Pbcn-phase HfO2 with Ba and W substituting 3.12% and 3.12% of the cations, respectively, zero stress, one Hf30BaWO64 special quasirandom structure (SQS) by r²SCAN+rVV10 => average Bader charge of Ba 1.56 e, average Bader charge of Hf 2.73 e, average Bader charge of W 3.17 e, average Bader charge of O -1.35 e
Ba-doped antipolar orthorhombic Pbca Hf0.5Zr0.5O2 with 3.12% Ba on the cation sites and 1.56% charge-compensating O vacancies on the O sites, lattice-matched to the polar phase's (111) plane under +3% biaxial strain, own minimum-energy orientation, cation disorder from a single Zr16Hf15BaO63 SQS by r²SCAN+rVV10 => average Bader charge of Ba 1.55 e, average Bader charge of Hf 2.73 e, average Bader charge of Zr 2.69 e, average Bader charge of O -1.36 e
antipolar orthorhombic (Pbca) Hf0.25Zr0.75O2 with Ba on 3.12% of the cation sites and compensating vacancies on 1.56% of the O sites, stress-free, one quasi-random Zr24Hf7BaO63 cell by r²SCAN+rVV10 => average Bader charge of Ba 1.53 e, average Bader charge of Zr 2.68 e, average Bader charge of Hf 2.73 e, average Bader charge of O -1.35 e
Pbcn-phase Hf0.5Zr0.5O2 with Ba and W substituting 3.12% and 3.12% of the cations, respectively, zero stress, one Hf15Zr15BaWO64 special quasirandom structure (SQS) by r²SCAN+rVV10 => average Bader charge of Ba 1.55 e, average Bader charge of Hf 2.73 e, average Bader charge of Zr 2.70 e, average Bader charge of W 3.16 e, average Bader charge of O -1.34 e